DFT-LDA run on an antiparallel bilayer of GaSe-type AlS on PtS2 midway between AbC AccA and AbC BaaB stacking, sites lettered from the bottom, anions in capitals, strained to a common lattice (remark: not checked against measurements) finished: energy relative to AbC AccA stacking = 20.65 meV per unit cell, spacing of the atomic planes bounding the van der Waals gap = 3.048 Å, electrostatic potential of the top vacuum region relative to the bottom one = 203.8 mV
PBEsol on HSE06 geometries run on rutile TiO2 (P42/mnm), Pd on Ti's site, charge +2, spin 1, about Cs symmetry, nucleus: Ti with 6 O at 1.81 to 2.14 Å, 2.14 Å from the atom with the most spin (remark: a lower, rearranged state exists) finished: atomic spin population (Voronoi partitioning) = -0.025 electrons